Computed values

rev-vdW-DF2 run on α-cristobalite SiO2(101) with a single-silanol density of 4.9 nm⁻², band of the Si-O stretch of O bonded to Si and Ta (mixed with the Ta-O stretch of O bonded to Si and Ta; one mode per cell) at the reacting site after the step Ta-O-H* + HfCl4 → Ta-O-HfCl3* + HCl (earlier: TaCl5 binds at O-H and loses Cl as HCl, then H2O replaces the grafted group's Cl with OH, releasing HCl (four times)), 1.6 nm² cell (remark: not checked against measurements; the product may have lower forms) finished: infrared intensity I⊥ (per cell, field perpendicular to the surface plane) = 220 km/mol
PBEsol run on otherwise H-covered Si(001)-2×1, band of the antisymmetric deformation of GeH3 bonded to Sn (mixed with the antisymmetric deformation of GeH3 bonded to Si; 2 modes per cell) at the reacting site after the step Ge2H6(g) → GeH3* + GeH3* (at the two atoms of one dimer (bare Si and bare Sn)), 2.4 nm² cell (remark: not checked against measurements; the product may have lower forms; rough, from few k-points) finished: IIR per cell (in-plane, x + y) = 130 km/mol